Calculations on ScPd on ZnO(10-10) with r2SCAN yield an interface energy of -2.89 J/m².
With r2SCAN, we obtain for Er on BeTe(110) an interface energy of -2.36 J/m².